crystal  case  theory  remark  result
N_O + H near the interface of amorphous HfO2 on amorphous In2O3  a-In2O3 side of interface 1, d = 2.3 Å  HISS  one site in one model; includes a wider rearrangement of the stack; the passivant doesn't stay bonded at the defect; not checked against measurements  hydrogen binding energy (positive when bound, relative to the free atom) for a charge-conserving reaction at q = +4 2.74 eV; hydrogen binding energy (positive when bound, relative to the free atom) for a charge-conserving reaction at q = +3 3.78 eV
N_O + H near the interface of amorphous SiO2 on amorphous InGaZnO4  a-SiO2 side of interface 1, d = 1.3 Å  HSE06  one site in one model; not checked against measurements  hydrogen binding energy (positive when bound, relative to the free atom) for a charge-conserving reaction at q = 0 5.03 eV; energy released on binding a free H atom, with the Fermi level at mid-gap of amorphous InGaZnO4 5.03 eV; E_bind of H (isolated-atom reference, positive = stable against loss of the atom), EF at the amorphous InGaZnO4 CBM 4.31 eV
N vacancy complexed with added hydrogen near the interface of a Si3N4 film with its Si(001) substrate  a-Si3N4 side of interface 1, d = 2.1 Å  r2SCAN  one site in one model; a lower state of another sort isn't counted; includes a wider rearrangement of the stack; the defect moves or rebonds away from this site; not checked against measurements  Eb vs. free H atom (EF = EV of Si, positive if bound) 4.76 eV
an O vacancy with added H near the interface of amorphous Al2O3 on amorphous SiO2  5.2 Å into the amorphous Al2O3 from interface 1  HSE06  one site in one model; includes a wider rearrangement of the stack; the carrier is trapped on other atoms nearby; not checked against measurements  hydrogen binding energy (positive when bound, relative to the free atom) for a charge-conserving reaction at q = 0 2.10 eV
C_O + H near the interface of amorphous HfO2 on amorphous InGa3Zn2O8  a-InGa3Zn2O8 side of interface 1, d = 1.9 Å  HISS  one site in one model; includes a wider rearrangement of the stack; an unsure charge correction; the passivant doesn't stay bonded at the defect; not checked against measurements  E_bind of H (isolated-atom reference, positive = stable against loss of the atom), EF at the amorphous InGa3Zn2O8 VBM 6.01 eV; energy released on binding a free H atom, with the Fermi level at mid-gap of amorphous InGa3Zn2O8 4.11 eV
Si_2Ge≡Ge• dangling bond with added H, near the SiO2/relaxed Si0.5Ge0.5(001) interface  z = 0.6 Å into Si0.5Ge0.5, with z = 0 at interface 2  r2SCAN  one site in one model; a lower structure may be missing; the same calculation in HSE06 missed its lab check  hydrogen binding energy (positive when bound, relative to the free atom) for a charge-conserving reaction at q = 0 3.19 eV; H BE w.r.t. isolated atom (Fermi level at Si0.5Ge0.5 VB maximum, positive = bound) 3.19 eV; H binding energy Eb (free-atom reference, positive if bound, EF at Si0.5Ge0.5 midgap) 3.16 eV; BE w.r.t. free H atom (positive = bound, EF at Si0.5Ge0.5 CB edge) 2.86 eV
O vacancy plus H close to the interface between orthorhombic-phase Hf0.5Zr0.5O2(100) and amorphous SiO2  a-SiO2 side of interface 1, d = 5.7 Å  HISS  one site in one model; includes a wider rearrangement of the stack; not checked against measurements  hydrogen binding energy (positive when bound, relative to the free atom) for a charge-conserving reaction at q = +1 3.06 eV; binding energy (positive if bound) relative to a free H atom (Fermi level at mid-gap of orthorhombic Hf0.5Zr0.5O2) 2.32 eV
an O vacancy with added H near the interface of amorphous La2O3 on amorphous SiO2  1.8 Å into the amorphous La2O3 from interface 1  HSE06  one site in one model; the defect moves or rebonds away from this site; a lower structure may be missing; the passivant doesn't stay bonded at the defect; includes a wider rearrangement of the stack; an unsure charge correction; not checked against measurements  E_bind of H (isolated-atom reference, positive = stable against loss of the atom), EF at the amorphous La2O3 VBM 5.37 eV; energy released on binding a free H atom, with the Fermi level at mid-gap of amorphous La2O3 3.01 eV